Relaxed structures from a DFT study of a Si vacancy near the interface of HfO2/SiO2 on Si(001)

They can include metastable forms and reference structures, such as a clean host or a free molecule. Learned potentials proposed many of the starting structures, and made any amorphous part.

A periodic cell (H4Hf33O130Si121, charge -3, net moment 1 μB), relaxed in r2SCAN:
288
Lattice="10.8885 0 0 0 10.8885 0 1.0762 -0.3654 37.9438" pbc="T T T"
O 2.899 2.692 0.14
O 8.367 8.07 0.194
Si 4.075 3.821 0.305
Si 9.503 9.234 0.279
Si 1.636 1.699 0.437
Si 2.048 7.02 0.382
Si 7.244 6.937 0.517
Si 4.153 9.353 0.455
Si 7.546 1.759 0.581
Si 9.221 3.536 0.627
Si 2.869 0.015 1.645
Si 0.287 8.113 1.56
Si 5.715 2.743 1.675
Si 3.064 5.429 1.734
Si 8.518 10.869 1.732
Si 8.354 5.345 1.819
Si 5.68 8.155 1.778
Si 0.144 2.725 1.878
Si 4.318 1.339 3.012
Si 9.837 6.754 3.026
Si 1.575 9.488 3.033
Si 1.603 4.121 3.099
Si 7.081 9.532 3.084
Si 9.822 1.253 3.219
Si 6.974 4.058 3.188
Si 4.384 6.758 3.158
Si 5.675 -0.016 4.429
Si 2.975 2.705 4.409
Si 2.959 8.144 4.429
Si 8.45 8.118 4.404
Si 8.387 2.655 4.485
Si 0.27 5.455 4.486
Si 0.291 10.791 4.523
Si 5.693 5.422 4.566
Si 1.643 1.335 5.812
Si 7.03 1.301 5.848
Si 4.307 4.035 5.843
Si 9.763 4.064 5.81
Si 7.098 6.793 5.85
Si 9.782 9.441 5.835
Si 4.335 9.491 5.816
Si 1.64 6.796 5.853
Si 2.987 -0.021 7.19
Si 0.249 2.696 7.15
Si 5.686 2.691 7.194
Si 3.016 5.434 7.217
Si 8.426 5.415 7.224
Si 0.244 8.103 7.215
Si 5.712 8.14 7.212
Si 8.398 10.787 7.185
Si 9.748 1.318 8.484
Si 1.6 4.087 8.506
Si 1.617 9.482 8.534
Si 4.352 1.328 8.564
Si 7.027 4.051 8.573
Si 4.435 6.737 8.636
Si 9.769 6.781 8.613
Si 7.096 9.42 8.63
Si 11.084 -0.049 9.84
Si 5.734 -0.036 9.908
Si 2.968 2.747 9.852
Si 8.423 2.684 9.872
Si 11.11 5.366 9.91
Si 2.999 8.128 9.896
Si 5.86 5.435 10.104
Si 8.355 7.983 10.1
Si 1.573 1.349 11.099
Si 9.561 4.198 11.236
Si 1.56 6.812 11.229
Si 4.445 9.425 11.247
Si 7.031 1.369 11.292
Si 4.306 4.098 11.267
Si 9.697 9.539 11.255
Si 7.451 6.364 11.937
Si 2.999 0.033 12.406
Si 10.995 2.694 12.373
Si 2.951 5.525 12.611
Si 11.057 8.179 12.585
Si 8.306 -0.035 12.706
Si 5.654 2.754 12.65
Si 5.799 8.041 12.7
Si 9.334 6.885 13.582
Si 1.412 4.118 13.671
Si 6.957 4.423 13.687
Si 1.59 9.652 13.742
Si 4.216 1.373 13.919
Si 9.697 1.418 13.918
Si 4.195 6.963 14.086
Si 6.913 9.545 14.19
Si 10.64 5.33 14.769
Si 2.527 2.599 15.02
Si 8.552 3.177 14.994
Si 0.479 0.27 15.141
Si 3.203 8.829 15.209
Si 5.812 5.771 15.268
Si 4.999 10.476 15.254
Si 8.156 7.892 15.407
O 1.51 1.454 15.615
O 9.7 4.216 15.575
H 11.296 6.197 15.79
O 6.996 6.793 15.78
O 7.854 2.51 16.34
O 3.021 3.397 16.359
O 11.138 10.308 16.544
H 5.273 -0.007 16.666
O 5.179 5.283 16.701
O 2.422 8.672 16.688
O 8.871 8.121 16.901
Si 1.217 9.406 17.497
Si 7.771 2.755 17.931
Si 2.528 3.452 17.889
O 0.999 4.032 17.985
O 9.979 5.96 17.971
Si 9.732 7.55 18.148
O 6.347 3.476 18.219
Si 5.248 4.66 18.16
O 11.16 8.307 18.22
O 9.163 3.492 18.384
O 2.622 1.966 18.506
O 3.722 4.298 18.625
Si 10.431 4.519 18.559
O 1.909 10.311 18.656
O 7.587 1.394 18.781
O 5.854 5.67 19.289
Si 2.024 0.821 19.449
O 8.97 7.789 19.606
O 11.418 1.339 19.851
O 6.671 10.079 19.92
O 10.657 4.711 20.147
Si 7.545 0.557 20.156
O 9.124 0.247 20.456
O 2.915 0.638 20.785
Si 6.357 5.221 20.767
Si 10.382 1.056 21.031
O 7.801 4.553 21.017
Si 9.174 8.015 21.201
Hf 5.995 8.817 21.254
O 5.268 4.176 21.405
O 7.045 1.266 21.521
O 6.373 6.676 21.508
O 3.24 5.78 21.646
O 10.344 8.961 21.613
Hf 9.682 4.482 21.775
O 4.15 8.249 21.841
O 10.016 2.433 21.88
O 9.292 6.592 22.037
O 7.836 8.594 22.03
O 2.812 3.184 22.108
O 1.559 7.736 22.128
Si 3.873 4.383 22.16
O 11.08 0.31 22.294
Si 3.02 7.211 22.349
O 5.4 10.292 22.505
Hf 3.122 1.063 22.687
O 11.259 4.835 23.091
Hf 0.706 9.267 23.11
Hf 7.564 6.653 23.32
O 2.61 10.003 23.255
Hf 6.576 0.886 23.439
O 4.856 1.946 23.469
O 1.601 1.836 23.705
O 3.839 4.589 23.825
O 6.446 5.018 23.805
Hf 10.437 1.565 23.93
O 8.838 4.887 23.922
O 8.407 2.004 23.959
O 3.354 7.214 24.01
O 5.876 7.631 24.04
Hf 1.819 3.861 24.122
Hf 4.459 9.232 24.108
O 11.457 7.869 24.641
Hf 10.417 6.062 24.686
O 8.74 7.476 24.745
O 10.674 10.636 24.71
O 6.295 10.17 24.786
Hf 7.483 3.621 24.993
Hf 5.026 5.944 24.975
O 3.798 0.314 25.086
O 10.991 3.085 25.224
O 6.523 1.726 25.433
O 1.377 5.511 25.39
Hf 4.496 2.261 25.63
O 2.676 3.071 25.856
O 5.567 4.041 25.942
Hf 2.137 7.336 26.001
O 3.69 8.742 25.969
O 6.718 6.288 26.29
O 3.74 6.031 26.494
O 8.627 9.789 26.498
O 9.832 6.007 26.572
Hf 6.704 -0.239 26.705
Hf 8.334 7.65 26.758
Hf 10.533 10.426 26.767
O 1.534 0.792 26.886
O 7.99 3.769 26.881
O 1.312 9.141 26.877
Hf 3.136 10.465 26.921
O 9.969 1.466 27.015
Hf 0.967 2.708 27.13
O 4.627 1.193 27.36
O 6.682 8.743 27.566
Hf 6.534 4.982 27.878
O 10.013 7.958 27.991
O 7.242 1.174 28.118
O 1.919 6.897 28.055
O 10.393 3.913 28.186
Hf 8.869 2.49 28.332
O 2.257 3.799 28.309
O 4.912 3.826 28.534
Hf 3.408 5.49 28.49
O 8.069 6.171 28.542
Hf 10 5.866 28.7
O 5.225 6.482 28.812
O 2.787 9.723 28.903
O 10.632 10.349 28.862
Hf 0.853 8.533 28.968
Hf 5.587 1.954 29.137
Hf 5.786 8.409 29.328
O 0.931 1.89 29.372
O 7.309 3.485 29.378
O 5.419 10.546 29.599
O 3.748 1.553 29.924
O 11.067 6.956 30.109
O 9.261 1.87 30.238
Hf 2.364 2.999 30.193
O 2.883 5.152 30.374
O 7.367 8.227 30.37
Hf 3.637 10.407 30.525
Hf 10.902 0.504 30.567
O 9.557 4.648 30.758
O 4.461 8.538 30.91
O 0.905 9.378 30.889
O 5.867 2.536 31.232
Hf 7.933 3.256 31.359
O 1.952 0.866 31.61
O 1.079 3.7 31.674
Si 7.71 8.43 31.929
Si 10.593 4.505 31.976
O 3.527 3.419 32.065
O 7.101 4.945 32.08
Hf 11.164 7.881 32.127
O 2.412 7.236 32.246
O 9.175 7.875 32.194
O 9.894 0.12 32.277
O 7.469 9.981 32.305
Si 4.85 2.624 32.504
Hf 2.526 5.207 32.451
O 7.828 1.737 32.626
O 11.247 5.83 32.622
O 3.223 9.857 32.715
O 6.525 7.611 32.776
Si 8.421 0.273 32.914
O 4.266 1.143 32.876
O 4.75 5.963 32.937
Hf 4.076 7.974 32.938
Si 2.754 0.493 32.995
O 9.802 3.595 33.097
Si 6.4 5.954 33.095
O 5.453 3.32 33.855
O 11.199 8.717 33.934
O 1.941 0.79 34.323
O 2.465 5.213 34.416
O 8.279 0.078 34.538
O 7.205 5.84 34.515
Si 10.011 3.441 34.752
O 3.44 7.632 34.81
O 11.536 2.886 35.102
O 3.509 2.538 35.342
O 8.816 2.509 35.276
O 9.656 4.912 35.307
O 9.275 7.459 35.252
Si 5.136 2.796 35.385
Si 2.474 6.464 35.44
Si 10.773 8.132 35.369
O 6.223 1.568 35.521
Si 1.981 1.952 35.466
Si 8.499 6.056 35.492
Si 7.836 1.24 35.57
O 11.849 6.979 35.725
O 5.467 3.788 36.637
O 10.828 9.204 36.619
O 1.899 1.246 36.921
O 2.903 5.89 36.9
O 7.879 5.983 36.99
O 8.181 0.764 37.063
H 10.776 3.589 37.237
H 5.883 9.563 37.19
O 4.152 7.854 37.897

A periodic cell (H4Hf33O130Si121, charge -3, net moment 1 μB), relaxed in r2SCAN:
288
Lattice="10.8885 0 0 0 10.8885 0 1.0762 -0.3654 37.9438" pbc="T T T"
O 2.868 2.709 0.14
O 8.33 8.091 0.19
Si 4.047 3.835 0.297
Si 9.474 9.248 0.267
Si 1.606 1.714 0.43
Si 2.017 7.03 0.376
Si 4.118 9.368 0.444
Si 7.21 6.954 0.503
Si 7.518 1.773 0.574
Si 9.19 3.553 0.619
Si 0.253 8.124 1.549
Si 2.835 0.03 1.633
Si 8.491 -0.005 1.724
Si 5.683 2.755 1.665
Si 3.034 5.441 1.727
Si 8.316 5.363 1.805
Si 5.646 8.169 1.764
Si 0.112 2.739 1.869
Si 4.28 1.354 2.999
Si 9.794 6.771 3.012
Si 1.537 9.504 3.018
Si 1.57 4.134 3.09
Si 4.351 6.774 3.148
Si 7.046 9.548 3.07
Si 9.79 1.269 3.212
Si 6.939 4.076 3.174
Si 5.637 -0.001 4.411
Si 2.936 2.713 4.402
Si 8.414 8.138 4.394
Si 2.92 8.159 4.411
Si 8.354 2.677 4.469
Si 0.22 5.465 4.463
Si 0.261 10.809 4.516
Si 5.655 5.434 4.556
Si 1.61 1.345 5.816
Si 6.985 1.331 5.819
Si 4.265 4.048 5.831
Si 9.738 4.068 5.805
Si 1.578 6.814 5.815
Si 7.067 6.804 5.832
Si 4.293 9.51 5.796
Si 9.741 9.471 5.826
Si 2.957 -0.011 7.192
Si 8.362 -0.043 7.158
Si 0.221 2.706 7.165
Si 5.637 2.693 7.185
Si 2.926 5.437 7.169
Si 8.394 5.419 7.206
Si 0.21 8.129 7.196
Si 5.671 8.155 7.175
Si 9.708 1.347 8.507
Si 1.586 4.078 8.532
Si 6.994 4.051 8.55
Si 4.314 6.765 8.54
Si 1.574 9.5 8.535
Si 4.311 1.337 8.578
Si 9.753 6.781 8.581
Si 7.03 9.498 8.562
Si 5.706 -0.009 9.925
Si 11.051 -0.035 9.852
Si 8.336 2.673 9.908
Si 2.969 2.754 9.91
Si 5.641 5.393 9.942
Si 11.12 5.41 9.913
Si 2.964 8.146 9.889
Si 8.358 8.113 9.953
Si 1.544 1.349 11.131
Si 9.685 4.085 11.216
Si 7.04 6.685 11.332
Si 1.612 6.788 11.257
Si 4.366 9.48 11.251
Si 9.692 9.544 11.291
Si 6.967 1.37 11.366
Si 4.373 4.003 11.39
Si 2.974 0.059 12.443
Si 10.996 2.622 12.476
Si 11.121 8.189 12.562
Si 8.325 -0.011 12.738
Si 8.31 5.252 12.736
Si 2.977 5.45 12.654
Si 5.702 8.089 12.674
Si 5.866 2.829 12.88
Si 1.443 4.035 13.744
Si 9.7 6.855 13.827
Si 1.625 9.617 13.765
Si 4.301 1.338 13.906
Si 9.538 1.55 14.036
Si 4.408 6.707 14.11
Si 6.983 9.469 14.165
Si 2.599 2.511 15.042
Si 8.098 3.638 15.006
Si 10.798 5.237 15.039
Si 0.437 0.272 15.166
Si 3.288 8.681 15.203
Si 5.051 10.383 15.22
Si 6.244 5.398 15.36
Si 8.253 7.842 15.433
O 1.535 1.399 15.626
O 9.533 4.326 15.614
O 7.13 6.721 15.797
H 0.705 5.809 16.152
O 7.706 2.662 16.353
O 3.036 3.358 16.376
H 5.321 -0.118 16.639
O 11.159 10.262 16.552
O 5.337 5.164 16.729
O 2.465 8.627 16.672
O 8.924 8.144 16.932
Si 1.264 9.37 17.488
Si 2.533 3.436 17.901
Si 7.747 2.754 17.955
O 0.993 3.988 18.012
O 9.974 5.947 18.016
Si 5.269 4.622 18.221
Si 9.772 7.544 18.176
O 11.22 8.268 18.231
O 6.342 3.428 18.446
O 9.16 3.468 18.413
O 2.649 1.957 18.531
O 3.714 4.314 18.624
Si 10.425 4.492 18.583
O 1.961 10.289 18.634
O 7.636 1.335 18.734
O 5.835 5.692 19.32
Si 2.043 0.793 19.444
O 9.004 7.8 19.626
O 11.427 1.292 19.835
O 6.685 10.057 19.913
Si 7.558 0.539 20.134
O 10.667 4.694 20.169
O 9.13 0.228 20.478
O 2.921 0.611 20.789
Si 6.357 5.217 20.785
Si 10.398 1.037 21.027
O 7.804 4.557 21.043
Si 9.184 8.012 21.223
Hf 6.003 8.804 21.249
O 5.271 4.167 21.422
O 7.041 1.262 21.491
O 6.375 6.669 21.533
O 10.344 8.964 21.647
O 3.241 5.772 21.658
Hf 9.684 4.469 21.788
O 10.033 2.419 21.874
O 4.159 8.241 21.862
O 7.838 8.586 22.039
O 2.808 3.177 22.11
O 9.304 6.587 22.054
O 1.566 7.733 22.137
Si 3.873 4.373 22.168
O 11.112 0.308 22.294
Si 3.025 7.204 22.36
O 5.413 10.281 22.497
Hf 3.118 1.057 22.685
O 11.26 4.829 23.102
Hf 0.719 9.265 23.124
Hf 7.568 6.643 23.33
O 2.623 9.997 23.266
Hf 6.579 0.887 23.413
O 4.856 1.935 23.458
O 1.608 1.833 23.72
O 3.842 4.573 23.835
O 6.448 5.007 23.816
Hf 10.443 1.562 23.924
O 8.411 2.003 23.947
O 8.841 4.882 23.935
O 3.357 7.201 24.021
Hf 1.82 3.857 24.132
O 5.881 7.622 24.059
Hf 4.473 9.225 24.107
Hf 10.42 6.06 24.692
O 11.463 7.865 24.651
O 10.675 10.635 24.709
O 8.744 7.473 24.753
O 6.304 10.172 24.773
Hf 7.487 3.613 24.997
Hf 5.027 5.936 24.983
O 3.807 0.313 25.093
O 10.989 3.078 25.227
O 6.524 1.722 25.422
O 1.378 5.506 25.4
Hf 4.497 2.26 25.624
O 2.677 3.068 25.865
O 5.57 4.035 25.954
Hf 2.142 7.333 26.006
O 3.693 8.741 25.971
O 6.718 6.285 26.298
O 3.742 6.027 26.503
O 8.632 9.786 26.495
O 9.831 6.001 26.578
Hf 6.719 -0.239 26.689
Hf 8.334 7.645 26.761
Hf 10.537 10.425 26.766
O 1.531 0.789 26.888
O 7.99 3.765 26.887
O 1.314 9.139 26.88
Hf 3.139 10.467 26.919
O 9.966 1.461 27.019
Hf 0.964 2.705 27.131
O 4.615 1.206 27.363
O 6.684 8.746 27.563
Hf 6.531 4.979 27.883
O 10.013 7.955 27.993
O 7.236 1.171 28.113
O 1.921 6.897 28.06
O 10.39 3.908 28.191
Hf 8.865 2.486 28.332
O 2.25 3.8 28.315
O 4.906 3.831 28.545
Hf 3.409 5.488 28.495
O 8.068 6.167 28.547
Hf 9.998 5.862 28.701
O 5.222 6.487 28.817
O 2.786 9.722 28.904
O 10.628 10.347 28.863
Hf 0.852 8.531 28.968
Hf 5.579 1.95 29.134
Hf 5.777 8.417 29.32
O 0.924 1.887 29.374
O 7.302 3.478 29.379
O 5.411 10.554 29.605
O 3.74 1.555 29.928
O 11.064 6.955 30.112
O 9.253 1.867 30.241
Hf 2.355 2.998 30.194
O 2.874 5.153 30.379
O 7.358 8.235 30.363
Hf 3.628 10.41 30.525
Hf 10.893 0.502 30.567
O 9.546 4.648 30.757
O 4.455 8.542 30.911
O 0.9 9.378 30.89
O 5.858 2.535 31.234
Hf 7.922 3.254 31.357
O 1.943 0.866 31.612
O 1.067 3.7 31.676
Si 7.699 8.432 31.923
Si 10.582 4.506 31.975
O 3.514 3.419 32.068
O 7.088 4.945 32.074
Hf 11.152 7.88 32.12
O 2.4 7.238 32.246
O 9.162 7.874 32.19
O 9.884 0.118 32.279
O 7.457 9.981 32.307
Hf 2.514 5.208 32.449
Si 4.838 2.625 32.502
O 7.818 1.737 32.629
O 11.234 5.83 32.624
O 3.213 9.858 32.719
O 6.513 7.61 32.767
Si 8.41 0.273 32.913
O 4.255 1.145 32.883
O 4.736 5.963 32.934
Hf 4.065 7.976 32.932
Si 2.744 0.494 32.995
O 9.786 3.599 33.096
Si 6.386 5.955 33.085
O 5.44 3.325 33.853
O 11.187 8.721 33.928
O 1.926 0.793 34.322
O 2.449 5.216 34.416
O 8.264 0.081 34.539
O 7.19 5.841 34.507
Si 9.993 3.446 34.748
O 3.428 7.634 34.809
O 11.517 2.892 35.099
O 9.26 7.464 35.247
O 3.491 2.543 35.342
O 8.798 2.514 35.276
O 9.639 4.917 35.308
Si 5.118 2.802 35.379
Si 2.459 6.47 35.434
Si 10.758 8.138 35.36
O 6.205 1.575 35.522
Si 1.962 1.959 35.459
Si 8.482 6.062 35.482
Si 7.818 1.246 35.564
O 11.835 6.989 35.726
O 5.445 3.796 36.632
O 10.805 9.213 36.61
O 1.873 1.256 36.916
O 2.881 5.894 36.898
O 7.853 5.996 36.978
O 8.16 0.771 37.06
H 10.75 3.605 37.231
H 5.847 9.577 37.178
O 4.116 7.869 37.893

A periodic cell (H4Hf33O130Si121, charge -2), relaxed in r2SCAN:
288
Lattice="10.8885 0 0 0 10.8885 0 1.0762 -0.3654 37.9438" pbc="T T T"
O 2.841 2.661 0.121
O 8.308 8.037 0.182
Si 4.019 3.785 0.309
Si 9.445 9.2 0.287
Si 1.576 1.671 0.428
Si 1.986 6.989 0.387
Si 7.182 6.907 0.515
Si 4.084 9.325 0.468
Si 7.487 1.73 0.583
Si 9.153 3.506 0.637
Si 0.22 8.073 1.572
Si 2.795 -0.016 1.655
Si 5.649 2.7 1.681
Si 2.998 5.392 1.736
Si 8.45 10.833 1.736
Si 8.274 5.31 1.829
Si 5.612 8.118 1.781
Si 0.08 2.687 1.876
Si 4.245 1.306 3.022
Si 9.755 6.717 3.032
Si 1.501 9.454 3.046
Si 1.536 4.083 3.103
Si 7.011 9.497 3.089
Si 9.756 1.214 3.226
Si 6.898 4.015 3.204
Si 4.312 6.722 3.166
Si 2.9 2.667 4.425
Si 2.88 8.103 4.442
Si 8.374 8.084 4.416
Si 5.602 10.835 4.436
Si 8.32 2.611 4.5
Si 0.183 5.408 4.483
Si 0.215 10.752 4.546
Si 5.608 5.38 4.582
Si 1.571 1.298 5.835
Si 9.699 4.013 5.83
Si 4.257 9.46 5.822
Si 6.958 1.256 5.864
Si 4.216 4.001 5.87
Si 1.532 6.755 5.85
Si 7.022 6.753 5.858
Si 9.699 9.401 5.862
Si 2.916 -0.059 7.211
Si 11.065 2.646 7.192
Si 5.615 2.65 7.205
Si 2.864 5.379 7.219
Si 8.358 5.374 7.228
Si 5.624 8.1 7.21
Si 11.045 8.057 7.248
Si 8.322 10.748 7.219
Si 9.672 1.276 8.533
Si 4.285 1.294 8.582
Si 1.494 4.037 8.587
Si 6.976 4.008 8.573
Si 4.256 6.724 8.573
Si 6.995 9.383 8.647
Si 1.532 9.45 8.555
Si 9.696 6.703 8.655
Si 5.67 -0.055 9.939
Si 2.92 2.703 9.898
Si 8.35 2.651 9.921
Si 5.624 5.37 9.95
Si 2.896 8.103 9.929
Si 11.011 10.779 9.889
Si 10.993 5.308 10.029
Si 8.293 7.96 10.101
Si 1.54 1.282 11.128
Si 6.964 1.353 11.327
Si 4.304 4.009 11.327
Si 1.502 6.755 11.289
Si 4.323 9.455 11.259
Si 9.646 9.463 11.343
Si 9.505 4.042 11.412
Si 6.93 6.516 11.559
Si 11.024 2.601 12.432
Si 2.964 0.034 12.465
Si 2.968 5.482 12.62
Si 8.291 -0.022 12.724
Si 5.639 8.122 12.715
Si 10.988 8.075 12.68
Si 5.829 2.867 12.754
Si 7.706 4.938 13.442
Si 1.491 4.031 13.676
Si 1.583 9.575 13.778
Si 4.328 1.367 13.893
Si 9.71 1.379 13.989
Si 9.533 6.715 13.995
Si 4.214 6.871 14.143
Si 6.974 9.51 14.176
Si 2.619 2.516 15.005
Si 8.763 3.298 15.022
Si 10.995 5.264 15.065
Si 0.518 0.222 15.18
Si 6.084 5.842 15.181
Si 3.238 8.778 15.234
Si 5.049 10.429 15.234
Si 8.229 7.942 15.532
O 1.591 1.384 15.614
O 10.008 4.106 15.776
O 6.939 7.017 15.971
H 0.976 5.884 16.099
O 7.867 2.746 16.319
O 3.059 3.368 16.334
O 5.532 5.014 16.517
O 11.186 10.304 16.614
H 5.31 -0.055 16.651
O 2.485 8.68 16.739
O 8.919 8.242 17.026
Si 1.291 9.424 17.55
Si 7.855 2.793 17.93
Si 2.621 3.491 17.867
O 1.095 4.061 18.04
O 10.042 6.001 17.962
Si 5.398 4.642 18.06
Si 9.811 7.592 18.199
O 11.246 8.332 18.313
O 6.429 3.429 18.383
O 9.242 3.514 18.439
O 3.84 4.389 18.496
Si 10.507 4.556 18.548
O 2.743 2.037 18.565
O 7.732 1.367 18.7
O 2.001 10.358 18.682
O 5.958 5.712 19.185
Si 2.109 0.875 19.46
O 9.035 7.776 19.66
O 0.602 1.389 19.84
O 6.75 10.102 19.898
Si 7.617 0.589 20.107
O 10.714 4.79 20.146
O 9.183 0.291 20.485
Si 6.393 5.263 20.686
O 2.97 0.681 20.82
Si 10.454 1.104 21.014
O 7.84 4.633 21.038
Si 9.216 8.044 21.235
Hf 6.039 8.835 21.199
O 5.286 4.24 21.344
O 7.066 1.307 21.463
O 6.379 6.71 21.456
O 3.254 5.831 21.623
Hf 9.735 4.527 21.749
O 10.343 9.036 21.652
O 10.071 2.479 21.871
O 4.192 8.294 21.884
O 7.849 8.6 22.035
O 2.851 3.224 22.116
Si 3.903 4.436 22.124
O 9.367 6.636 22.097
O 1.58 7.788 22.105
O 11.162 0.369 22.284
Si 3.035 7.255 22.335
O 5.475 10.303 22.482
Hf 3.14 1.112 22.716
O 11.301 4.871 23.102
Hf 0.737 9.315 23.103
O 2.642 10.029 23.244
Hf 7.575 6.654 23.275
Hf 6.607 0.924 23.377
O 4.913 1.991 23.491
O 1.619 1.9 23.717
O 3.867 4.652 23.794
O 6.473 5.031 23.793
Hf 10.465 1.617 23.9
O 8.426 2.025 23.925
O 8.866 4.901 23.923
O 3.355 7.256 24.011
O 5.897 7.637 24.032
Hf 1.868 3.907 24.13
Hf 4.491 9.246 24.052
O 11.475 7.897 24.625
O 10.667 -0.209 24.688
Hf 10.432 6.096 24.668
O 8.719 7.485 24.745
O 6.253 10.221 24.798
O 3.739 0.395 25.037
Hf 7.519 3.644 24.975
Hf 5.05 5.963 24.958
O 11.009 3.129 25.225
O 1.383 5.546 25.418
O 6.591 1.727 25.453
Hf 4.554 2.235 25.652
O 2.737 3.079 25.861
O 5.601 4.056 25.916
Hf 2.174 7.374 25.967
O 3.737 8.828 25.97
O 6.707 6.32 26.308
O 3.763 6.068 26.474
O 8.637 9.808 26.465
O 9.803 6.048 26.56
Hf 6.858 -0.185 26.661
Hf 8.314 7.622 26.736
Hf 10.553 10.472 26.743
O 1.485 0.826 26.82
O 1.305 9.171 26.836
O 8.005 3.794 26.875
Hf 3.055 10.522 26.866
O 9.945 1.497 27
Hf 0.958 2.764 27.11
O 4.714 0.961 27.314
O 6.504 8.901 27.512
Hf 6.521 4.954 27.862
O 1.958 6.952 28.034
O 9.988 7.983 27.989
O 7.276 1.18 28.124
O 10.401 3.956 28.165
Hf 8.89 2.534 28.345
O 2.248 3.839 28.285
O 4.912 3.736 28.458
Hf 3.395 5.518 28.465
O 8.042 6.202 28.519
Hf 9.973 5.897 28.708
O 5.233 6.454 28.809
O 2.799 9.761 28.84
O 10.641 10.375 28.831
Hf 0.846 8.549 28.946
Hf 5.608 1.915 29.165
O 0.931 1.912 29.324
Hf 5.769 8.394 29.343
O 7.309 3.495 29.377
O 5.424 10.551 29.645
O 3.731 1.552 29.857
O 11.081 6.968 30.079
O 9.281 1.899 30.236
Hf 2.366 3.016 30.165
O 2.906 5.157 30.349
O 7.375 8.236 30.332
Hf 3.617 10.411 30.501
Hf 10.908 0.523 30.55
O 9.547 4.679 30.727
O 4.427 8.524 30.867
O 0.92 9.391 30.857
O 5.859 2.525 31.217
Hf 7.935 3.266 31.37
O 1.948 0.882 31.575
O 1.069 3.717 31.634
Si 10.585 4.523 31.948
Si 7.714 8.425 31.902
O 3.52 3.417 32.033
O 7.078 4.943 32.062
O 9.178 7.864 32.15
Hf 11.168 7.899 32.125
O 9.892 0.114 32.243
O 2.401 7.243 32.231
O 7.473 9.974 32.276
Hf 2.524 5.212 32.437
Si 4.837 2.622 32.493
O 7.824 1.725 32.596
O 11.243 5.844 32.596
O 6.518 7.608 32.733
O 3.201 9.859 32.678
O 4.251 1.136 32.839
Si 8.42 0.265 32.896
O 4.732 5.972 32.913
Hf 4.056 7.979 32.943
Si 2.737 0.497 32.971
O 9.779 3.608 33.057
Si 6.382 5.957 33.078
O 5.429 3.317 33.844
O 11.164 8.723 33.925
O 1.911 0.787 34.289
O 2.455 5.208 34.392
O 8.27 0.07 34.514
O 7.174 5.843 34.496
Si 9.984 3.437 34.726
O 3.416 7.621 34.793
O 11.51 2.883 35.066
O 8.788 2.499 35.23
O 9.241 7.451 35.23
O 3.481 2.518 35.311
O 9.624 4.907 35.276
Si 1.949 1.941 35.448
Si 5.109 2.779 35.377
Si 2.446 6.452 35.432
Si 10.737 8.124 35.364
O 6.201 1.551 35.482
Si 8.467 6.048 35.483
Si 7.815 1.23 35.55
O 11.818 6.965 35.681
O 5.429 3.755 36.638
O 10.79 9.174 36.624
O 1.853 1.231 36.895
O 2.855 5.872 36.889
O 8.153 0.76 37.042
O 7.84 5.96 36.973
H 10.694 3.553 37.236
H 5.815 9.54 37.204
O 4.083 7.829 37.899
